{"formula": "Mg6Ni16As7", "sg": "Fm-3m", "xc": "r²SCAN", "energy of the lowest-lying plasmon [eV]": 19.10}